Calculated properties

As3 B1 In2 (space group Imm2), (100)-oriented surface, slab thickness = 9.8 Å
functional: PW91
surface energy: 0.34 J/m^2

titanium iridium silicide TiIrSi2 (space group Pmc21), (010)-oriented surface, slab thickness = 14.0 Å
functional: DFT-r2SCAN
remark: doubtful: it includes the strain energy of another functional's geometry
surface energy: 1.63 J/m^2

wurtzite MgO (space group P63mc), (11-20) surface, 5.0 Å film
functional: r²SCAN+D4
surface energy: 1.64 J/m^2
experimental value: MgO (Fm-3m): mean surface energy = 1 J/m² (298 K)

PtCoO2 (space group R-3m), (11-20) surface, 8.4 Å film
functional: r²SCAN+rVV10
remark: doubtful: it includes the strain energy of another functional's geometry
surface energy: 2.34 J/m^2

gallium aluminum sulfide GaAlS3 (space group C2/m), (001)-oriented surface, slab thickness = 20.3 Å
functional: PBE+D3
remark: doubtful: it includes the strain energy of another functional's geometry
surface energy: 0.81 J/m^2

vanadium boride V2B3 (space group Cmcm), (001)-oriented surface, slab thickness = 7.5 Å
functional: DFT-r2SCAN
remark: doubtful: it includes the strain energy of another functional's geometry
surface energy: 3.69 J/m^2

C1 Cr1 N1 Ti1 (space group P4/mmm), (110)-oriented surface, slab thickness = 8.3 Å
functional: DFT (LDA)
remark: doubtful
surface energy: 1.41 J/m^2

Hf2 P2 S1 (space group P-3m1), (11-20)-oriented surface, slab thickness = 7.5 Å
functional: PET-OMat-S+D3(BJ) (machine-learned potential)
surface energy: 1.12 J/m^2

magnesium phosphide Mg3P2 (space group P-3m1), (11-20)-oriented surface, slab thickness = 12.4 Å
functional: LAK
remark: doubtful: it includes the strain energy of another functional's geometry
surface energy: 0.92 J/m^2

MoFe3 intermetallic (space group P63/mmc), (0001)-oriented surface, slab thickness = 4.0 Å
functional: CHGNet 0.3.0 (machine-learned potential)
surface energy: 1.52 J/m^2

Fe3NiP2 (space group Pmn21), (100) surface, 3.5 Å film
functional: DFT-PBEsol
surface energy: 2.26 J/m^2

galena (PbS), (001)-oriented surface, slab thickness = 8.8 Å
functional: PET-OMat-S (machine-learned potential)
surface energy: 0.24 J/m^2